crystal & system & theory & remark & result \\
\hline
the aqueous cleavage of the Ge-O bond of Ge(OH)3-OH by F⁻ & 3 further explicit waters, etchant at 1 mol/L, associative path & ωB97M-V/SMD//B3LYP-D4 & this method missed its lab check & electronic energy of the product complex relative to the separated reactants -69.5 kJ/mol \\
the gas-phase dissociative electron attachment e⁻ + Co(MeCp)(CO) → Co(MeCp)⁻ + CO & - & PBE0-D3(BJ)//ωB97X-D3(BJ) & not checked against measurements & thermochemical threshold energy at 0 K 1.39 eV \\
antipolar orthorhombic (Pbca) ZrO2 with Ga on 3.12% of the cation sites and Ta on 3.12% of the cation sites & stress-free, one quasi-random Zr30GaTaO64 cell & DFT (PBEsol) & not checked against measurements & shortest edge of the pseudocubic cell 5.012 Å; middle edge of the pseudocubic cell 5.061 Å; longest edge of the pseudocubic cell 5.233 Å \\
gas-phase dissociation SH(NEt2)⁻ (in loosely held pieces) → SH + NEt2⁻ & - & ωB97M-V//ωB97X-D3(BJ) & not checked against measurements & dissociation energy at 0 K 2.04 eV \\
H-terminated Si(100)-(2×1), one H per surface dimer atom & inhibitor layer of butylphosphonic acid (bound by BuPO3H2 + H* → PC4H10O3* + H2), in-plane cell area 1.18 nm² & HSE06-D3(BJ)//r2SCAN+rVV10 & r2SCAN+rVV10 missed its lab check on layers' densities and losses; this layer may not form & reaction energy per added molecule (from 0 to 0.8 per nm²) -1.19 eV; reaction energy per added molecule (from 0.8 to 1.7 per nm²) -1.67 eV; reaction energy per added molecule (from 1.7 to 2.5 per nm²) -1.71 eV; reaction energy per added molecule (from 2.5 to 3.4 per nm²) -1.54 eV; reaction energy per added molecule (from 3.4 to 4.2 per nm²) -1.82 eV; reaction energy per added molecule (from 4.2 to 5.1 per nm²) -1.04 eV \\
bare Ru(0001) versus β-Si3N4(0001) with 6.0 OH and 6.0 NH per nm² & initial uptake of tricarbonyl(trimethylenemethane)ruthenium after the inhibitor aniline (100 Pa; a full layer wherever it stays), precursor at 10 Pa & transition-state theory on r2SCAN+rVV10 (no better than guessing on published processes) & this method missed its lab check on sticking probabilities; first steps on ideal surfaces, not a film's selectivity; the limits are for a further step that takes 1 s or no time; the slab has a lower form; this approach missed its lab check on selectivity; uptake on Ru(0001) may be too high; uptake on hydroxylated Si3N4 may be too low & lower limit of log10 of the uptake rate on Ru(0001) over that on hydroxylated Si3N4 (350 °C) 11.5; upper limit of log10 of the uptake rate on Ru(0001) over that on hydroxylated Si3N4 (350 °C) 13.9 \\
cyclo[CH2CH2CH2CH2CH2CH2CH2CH2]* on Cu(111) & - & rev-vdW-DF2 & - & longest C-C bond length within the adsorbate 1.54 Å \\
HCHO on Si-terminated HfSi(210) (b < c < a setting) & - & detailed balance with unit sticking on optB88-vdW//rev-vdW-DF2 & the same calculation in rev-vdW-DF2 missed its lab check on binding energies & log10 of the desorption rate constant in s⁻¹ (200 °C) -2.3; log10 of the desorption rate constant in s⁻¹ (300 °C) 1.1; log10 of the desorption rate constant in s⁻¹ (400 °C) 3.4 \\
low-density amorphous InGaZnO4 (4.75 g/cm³) & O atom (bonded to 2 In, 1 Ga and 1 Zn; 3.97 Å from the defect) at interstitial H (charge -1; as a hydroxyl; nearest metals Ga at 2.5 Å, Zn at 2.5 Å, Ga at 2.9 Å, Zn at 2.9 Å and Zn at 3.2 Å) & DFT (r2SCAN) & not checked against measurements; a learned potential made the glass; metals trap two of the electrons, and in HSE06 such forms are almost never as stable as charge +1; includes a lasting rearrangement of the glass; without the cell's charged background, about 0.2 eV higher per unit of positive charge; with the core hole its sign may differ & initial-state O 1s binding-energy shift (relative to its element's mean in the defect-free film) -0.20 eV; initial-state O 1s binding-energy shift (relative to the same atom without the defect) 0.05 eV \\
aqueous conversion of [SiO(C6H4O2)(OH)2]²⁻ (tetrahedral, singlet, ligand bound by 1 phenolic O) to [Si(C6H4O2)(OH)4]²⁻ (trigonal bipyramidal, singlet, ligand bound by 1 phenolic O) & balanced by liquid water; ligand, in any protonation state: catecholate & ωB97M-V/SMD//B3LYP-D4 with no outer waters & not checked against measurements & standard Gibbs energy change at 25 °C 10.4 kJ/mol \\
bixbyite dysprosium(III) oxide & B incorporated on the O sublattice & DD-RSH-CAM & - & distance from the B atom to its nearest neighbour, O (charge +5) 1.47 Å; displacement of the B atom from the lattice site (charge +5) 2.66 Å; distance from the B atom to its nearest neighbour, O (charge +4) 1.48 Å; displacement of the B atom from the lattice site (charge +4) 2.77 Å; distance from the B atom to its nearest neighbour, O (charge +3) 1.39 Å; displacement of the B atom from the lattice site (charge +3) 2.25 Å \\
the aqueous equilibrium [Zn(H2O)6]²⁺ + C6H5N3 ⇌ [Zn(C6H5N3)(H2O)5]²⁺ + H2O & ligand, in any protonation state: benzotriazole & ωB97M-V/C-PCM//B3LYP-D4 with no outer waters & the same calculation in ωB97M-V/SMD missed its lab check & log10 of the binding constant at 25 °C -0.5 \\